{"formula": "β-WB", "sg": "Cmcm", "case": "-1.2% biaxial strain in the (001) plane", "xc": "DFT (r2SCAN)", "unit-cell parameter a [Å]": 3.124, "b-axis length [Å]": 8.349, "unit cell dimension c [Å]": 3.130, "density [g/cm3]": 15.84, "avg. NN distance rNN [Å]": 2.096, "shortest W nearest-neighbour distance [Å]": 2.316, "observed": "WB (oC8, Cmcm): a = 3.19 Å (on the paper's own axes); unstrained WB (β, Cmcm): density = 16 g/cm³"}
{"formula": "NiO₂", "sg": "I4₁/amd, No. 141", "xc": "MS0", "theoretical electronic band gap [eV]": 0.00}
{"formula": "RbScSSe", "sg": "R3m", "xc": "DFT (PBEsol)", "softest optical mode frequency at q = 0 (negative if unstable) [1/cm]": 80.58, "one-third of the trace of the high-frequency dielectric tensor": 6.371, "n_avg (long-wavelength limit, mean over directions)": 2.524, "extraordinary minus ordinary refractive index": -0.434}
{"formula": "ordered Ba₀.₅Sr₀.₅Ca₂PSb", "sg": "I4mm, No. 107", "xc": "DD-RSH-CAM", "theoretical minimum direct energy gap [eV]": 2.422}
{"formula": "Cr₃Pt₁₂Al", "sg": "P4/mmm, No. 123", "xc": "DFT (PBEsol)", "E_f [eV atom⁻¹]": -0.35}
{"formula": "LiAlC4N4", "sg": "P-43m", "xc": "DFT (PBEsol)", "remark": "doubtful", "hole eff. mass (directional harmonic avg.) [mₑ]": 3.644}
{"formula": "RhSeBr", "sg": "P3m1", "xc": "DFT-LDA", "theoretical electronic band gap [eV]": 0.61}
{"formula": "CuAg₇", "sg": "Fm-3m, No. 225", "case": "(100) biaxial strain, ε = +1%", "xc": "EAM (force field)", "mean atomic volume [Å³ per atom]": 16.7}